Formula, System, Theory, Remark, Stable charge state across the Si0.75Ge0.25 band gap [e]
In on Si's site near the interface of pseudomorphic Si0.75Ge0.25 on Si(001), "2.1 Å from interface 1 on the Si0.75Ge0.25 side, site with 4 Si neighbors", DFT (r2SCAN), one site in one model; shallow levels aren't counted, -1
SiO2/Si0.75Ge0.25(001) strained to Si, "Si dangling bond (backed by two Si and one Ge, a model of the Pb1 centre) with added H near the interface, Si0.75Ge0.25 side of interface 1, d = 1.0 Å", DFT (r2SCAN), one site in one model; shallow levels aren't counted; a lower structure may be missing, 0.00